Computed values

BaNb7O9(001) slab [P4/mmm], slab: large / learned potential, on a structure that it relaxed and DFT didn't / adsorption energy of F by a learned potential, on a structure that it relaxed and DFT didn't -1.486 eV
VFeAs2(001) slab [Pbcn], slab: large / learned potential, on a structure that it relaxed and DFT didn't / adsorption energy of F by a learned potential, on a structure that it relaxed and DFT didn't -0.436 eV
Ti5Cu3(001) slab [P4/mmm], slab: large / learned potential, on a structure that it relaxed and DFT didn't / adsorption energy of F by a learned potential, on a structure that it relaxed and DFT didn't -2.20 eV